Simulation summary

| crystal | space group | case | method | remark | result |
|---|---|---|---|---|---|
| MnFe3 | C2/m | +4.5% uniaxial strain along [001], other dimensions held | RPBE | - | density of states within about 0.4 eV of the Fermi level 1.161 states/eV per atom; largest spin moment on one atom 2.248 μB |
| Sr₂ZrRuO₆ | I4/m, No. 87 | - | GGA-PBEsol | - | density of states within about 0.4 eV of the Fermi level 0.298 states/eV per atom; spin polarisation near the Fermi level -57.86 %; largest spin moment on one atom 1.372 μB |
| HfTiSbP | P6̄m2, No. 187 | P3m1 site ordering, fraction of unlike pairs = 5% | GGA-PBE | - | density of states within about 0.4 eV of the Fermi level 0.375 states/eV per atom; energy relative to the P63mc order 8.110 meV/atom |
| stannite Cu₂CoSiS₄ | - | under an applied pressure of 2.5 GPa | DFT-LDA | - | density of states within about 0.4 eV of the Fermi level 0.461 states/eV per atom; largest spin moment on one atom 1.793 μB |
| Sr3NbRu2O9 | Cmmm | +2% biaxial strain in the (001) plane | GGA-PBE | - | density of states within about 0.4 eV of the Fermi level 0.390 states/eV per atom; spin polarisation near the Fermi level -23.39 %; largest spin moment on one atom 0.842 μB; energy relative to the unstrained cell 10.58 meV/atom; mean in-plane stress, positive in tension 6.009 GPa |
| Nb₆CN₂ | P3̄1m, No. 162 | P3̄1m site ordering, fraction of unlike pairs = 33% | DFT-LDA | - | density of states within about 0.4 eV of the Fermi level 0.381 states/eV per atom |
| Ru₃Co₆Ni₅ | P3m1, No. 156 | - | GGA-PBEsol | - | density of states within about 0.4 eV of the Fermi level 1.287 states/eV per atom; spin polarisation near the Fermi level -27.21 %; largest spin moment on one atom 1.683 μB |
| HfNbN2 | Imma | - | GGA-PBEsol | - | density of states within about 0.4 eV of the Fermi level 0.368 states/eV per atom |
| InB₇N₈ | Imm2, No. 44 | - | DFT-LDA | - | density of states within about 0.4 eV of the Fermi level 0.042 states/eV per atom |
| Te₂MoSe₉ | Cmmm, No. 65 | - | r²SCAN | - | density of states within about 0.4 eV of the Fermi level 1.004 states/eV per atom |
| SnSi₉C₂ | Cm, No. 8 | uniaxial [010] strain of -2% | GGA-PBEsol | - | density of states within about 0.4 eV of the Fermi level 0.150 states/eV per atom; uniaxial stress, positive in tension -2.753 GPa |
| MgCuZn₄O₆ | P3m1, No. 156 | under an applied pressure of 8 GPa | GGA-PBE | doubtful | density of states within about 0.4 eV of the Fermi level 0.240 states/eV per atom; spin polarisation near the Fermi level -25.88 %; largest spin moment on one atom 0.245 μB |
| WMoN₂ | P3m1, No. 156 | (0001) in-plane biaxial strain of +1.5% | WC | - | density of states within about 0.4 eV of the Fermi level 0.394 states/eV per atom |
| CrTiRu₂O₈ | P2/m, No. 10 | cell parameters taken from WTiRu₂O₈ | GGA-PBE | doubtful | density of states within about 0.4 eV of the Fermi level 0.786 states/eV per atom |
| Co₃PdB₂ | Fmm2, No. 42 | NSP calculation | RPBE | doubtful | density of states within about 0.4 eV of the Fermi level 1.281 states/eV per atom |
| W2Mn3Si | P63/mmc | -1.2% uniaxial strain along [0001] | GGA-PBEsol | - | density of states within about 0.4 eV of the Fermi level 1.075 states/eV per atom; spin polarisation near the Fermi level 28.54 %; largest spin moment on one atom 1.202 μB; energy relative to the unstrained cell 2.372 meV/atom; uniaxial stress, positive in tension -5.281 GPa |
| IrCo | R3̄m, No. 166 | under uniaxial strain of +3.6% in the [112̄0] direction, other dimensions fixed | DFT-LDA | - | density of states within about 0.4 eV of the Fermi level 1.329 states/eV per atom; largest spin moment on one atom 1.403 μB; uniaxial stress, positive in tension 19.27 GPa |
| Cu2SnTe3 | Cc | - | PBE+D3(BJ) | - | density of states within about 0.4 eV of the Fermi level 0.273 states/eV per atom |
| HfTi₇Si₈ | Fmmm, No. 69 | (100) in-plane biaxial strain of +3% | AM05 | - | density of states within about 0.4 eV of the Fermi level 0.635 states/eV per atom |
| CSi₂ | Cm, No. 8 | - | GGA-PBEsol | - | density of states within about 0.4 eV of the Fermi level 0.167 states/eV per atom |
| Ti₆CN₅ | P2/m, No. 10 | - | GGA-PBEsol | - | density of states within about 0.4 eV of the Fermi level 0.380 states/eV per atom |
| ZrTaSi₂ | Pmm2, No. 25 | under an applied pressure of 2.5 GPa | r2SCAN+SOC | - | density of states within about 0.4 eV of the Fermi level 0.433 states/eV per atom |
| LaNi₃B₄O₁₂ | R32, No. 155 | - | revTPSS | - | density of states within about 0.4 eV of the Fermi level 0.254 states/eV per atom; spin polarisation near the Fermi level 97.39 %; largest spin moment on one atom 0.914 μB |
| Mo₃ReS₈ | Imm2, No. 44 | (010) in-plane biaxial strain of +2% | rev-vdW-DF2 | - | density of states within about 0.4 eV of the Fermi level 0.332 states/eV per atom; energy relative to the unstrained cell 8.632 meV/atom; mean in-plane stress, positive in tension 3.886 GPa |